Computed values

According to r2SCAN, the (100) face of Sn2IrRhBa (space group P4/nmm) (slab thickness = 6.9 Å) has a mean distance to the nearest neighbour of 2.753 Å, a distance between the film's outermost nuclei of 4.856 Å and a shortest distance between two atoms of 2.536 Å.
According to PBEsol, the (100) face of Ga2Cu4Au5 (space group C2/m) (slab thickness = 8.6 Å) has a mean distance to the nearest neighbour of 2.576 Å, a distance between the film's outermost nuclei of 7.938 Å and a shortest distance between two atoms of 2.472 Å.
According to PBEsol, BaCaTe4 (space group P4/nbm) has a volume of 33 Å³ per atom.
According to r2SCAN, In substituting for Sn (4-fold site) in Sr2Ag4GaSn3 (space group C222) (1 in 9) has a density of states within about 0.4 eV of the Fermi level of 0.427 states/eV per atom.
According to HSE06, Zn substituting for In in Mg3HfIn4 (space group C2/m) (1 in 16) has a substitution energy of 0.0 eV.
At the r2SCAN level, Ga5AlAg12 (space group P-62m) shows a density of 9.215 g/cm³, a mean distance to the nearest neighbour of 2.741 Å, a mean distance from Al to its 11 nearest neighbours of 2.789 Å and a mean distance from Ga to its 11 nearest neighbours of 2.824 Å.
At the PBEsol+DMFT level, Co3FeN4 (space group P-43m) shows a largest lasting moment of a d shell in the paramagnet of 0.302 μB, a largest instantaneous moment of a d shell of 1.874 μB and a mass enhancement of the quasiparticles of 1.492.
According to r2SCAN, Ga2CaB2O7 (space group R-3c) has a volume of 14 Å³ per atom.
According to WC, Ti2Zr2HfN5 (space group Immm) has a density of states within about 0.2 eV of the Fermi level of 0.408 states/eV per atom.
At the PBEsol level, a neutral La vacancy in La2CaO4 (space group Fd-3m) (28-atom simulation cell, with respect to the elemental phases) (remark: doubtful) shows a defect formation energy of 11.6 eV.
According to HSE12s, Sn3Rh2 (space group P63/mmc) has a density of states within about 0.2 eV of the Fermi level of 0.305 states/eV per atom.
According to PBEsol, LiNa3Fr4Te4 (space group I-42m) has a volume of 39 Å³ per atom.
At the HSE12s level, Se substituting for Sc in thortveitite (Sc2Si2O7) (1 of 8 replaced) shows a calculated gap between filled and empty levels of 2.382 eV, a net spin moment of the cell of 1 μB and a largest spin moment on one atom of 0.559 μB.
At the Stillinger-Weber (force field) level, Zn6HgCdTe8 (space group Cm) shows a volume of 30 Å³ per atom.
At the r2SCAN level, the (11-20) face of GaRhLa (space group P63/mmc) (slab thickness = 8.7 Å) shows a mean distance to the nearest neighbour of 2.632 Å, a distance between the film's outermost nuclei of 7.147 Å and a shortest distance between two atoms of 2.419 Å.
At the HSE06 level, Re substituting for Si in SiO2 (space group P6322) (with 25% rhenium) (remark: doubtful: differences from other cells or methods may come from unequal k-meshes, smearings or other settings) shows a largest spin moment on one atom of 0.805 μB.
At the HSE06 level, Te substituting for Se in Cd6S5Se (space group P2/m) (1 of 4 replaced) shows a substitution energy of 0.8 eV.
According to HSE06, AuPd3Ca2Si4 (space group P-4m2) has a density of states within about 0.4 eV of the Fermi level of 0.379 states/eV per atom.
According to LDA, Mn3C2 (space group R-3c) (remark: doubtful: it includes the strain energy of another functional's geometry) has an energy of formation of 0.0 eV per atom.
According to LDA, the (100) surface of TaNi2Al5 (space group I4/mmm) (9.8 Å film) has a work function of 4.4 eV.
At the rev-vdW-DF2 level, Br substituting for Te (next to 3 Sb) in GeBi2Sb2Te7 (space group P-3m1) (1 of 21 replaced) shows a lattice constant a of 4.384 Å, a lattice constant c of 23.39 Å, a mean distance from the doped site to its 3 nearest neighbours of 3.115 Å and a change in volume per atom of 0.396 %.
According to r2SCAN, Ga2ZnRuSc4 (space group R-3m) has a volume of 18 Å³ per atom.
At the HSE06 level, a neutral Te vacancy (site 2 of 2) in a sheet of Mo2SSeTe2 (36-atom cell) shows a height between the outermost atoms of 3.824 Å, a mean outward shift of the defect site's first shell of neighbours of -0.030 Å and a largest shift of a host atom of 0.166 Å.
At the r2SCAN+rVV10 level, Bi2CaO6 (space group P42/mnm) shows a calculated gap between filled and empty levels of 0.075 eV.
According to PBEsol, ZnAgCuSiS4 (space group Pc) has a mean electron mass of 0.20 electron masses.
According to HSE06, S substituting for N in V4CP2N (space group P-3m1) (1 in 4) has a substitution energy of 0.8 eV.
According to LDA, the (100) surface of Ge2Si3 (space group C2/c) (8.7 Å film, hydrogen-capped) (remark: doubtful: it includes the strain energy of another functional's geometry) has a surface energy relative to the bulk and H2 molecules of 0.127 J/m².
At the HSE06 level, B substituting for Cu (site 1 of 2) in Nb2Cu3O8 (space group P-1) (1 of 6 replaced) (remark: not the ground state) shows a calculated gap between filled and empty levels of 1.175 eV, a net spin moment of the cell of 4 μB and a largest spin moment on one atom of 0.762 μB.
At the r2SCAN level, IrCa2B (space group R3m) shows a density of states within about 0.4 eV of the Fermi level of 0.580 states/eV per atom.
At the SOGGA level, the (100) face of orthorhombic antiperovskite Ba3GeO (slab thickness = 7.5 Å) shows an electron affinity of 1.7 eV.
According to TM, Ge substituting for Ni in L10 FeNi (space group P4/mmm) (with 25% germanium) has a density of states within about 0.4 eV of the Fermi level of 0.737 states/eV per atom, a spin polarisation near the Fermi level of -44.26 %, a net spin moment of the cell of 11.92 μB and a largest spin moment on one atom of 2.571 μB.
According to PBEsol+SOC, La substituting for Tb in TbB6 (space group Pm-3m) (1 in 4) has a density of states within about 0.4 eV of the Fermi level of 0.659 states/eV per atom, a net spin moment of the cell of 16.4 μB, a largest spin moment on one atom of 5.443 μB and a largest orbital moment on one atom, in size of 2.088 μB.